DFT results

HSE03 predicts that a neutral Ta vacancy (site 4 of 5) in Zr3Ta5C8 (Cm) (48-atom cell) has a density of states within about 0.4 eV of the Fermi level of 0.218 states/eV per atom.

PBEsol+U gives a neutral vanadium-on-P antisite in a sheet of vanadyl phosphate (28-atom cell) a computed widest gap near the Fermi level of 2.070 eV and a computed gap between filled and empty levels of 2.070 eV.

HSE06 hybrid DFT gives the (11-20) trigonal ordered AlAs0.5Sb0.5 surface (P3m1) (10.4 Å film) an electron affinity of 3.71 eV.

HSE06 hybrid DFT predicts that the (11-20) rhombohedral HgGe2S2 surface (R-3m) (3.6 Å film) has a computed band gap of 0.83 eV.

DFT-LDA gives the (10-11) rhombohedral Ga2Ag3 surface (R-3) (12.0 Å film) (remark: doubtful: it includes the strain energy of another functional's geometry) a surface energy of 0.68 J/m².

DFT (PBEsol) gives the (100) monoclinic Ni8Pt2Fe surface (C2/m) (6.2 Å film) a work function of 5.05 eV.

PBEsol+U predicts that the (010) monoclinic Cu2SiSe3 surface (Cc) (11.6 Å film) (remark: doubtful: it includes the strain energy of another functional's geometry) has a surface energy of 0.46 J/m².

v2-sregTM predicts that the (100) tetragonal Y3CBi surface (P4/mbm) (6.9 Å film) has a work function of 2.96 eV.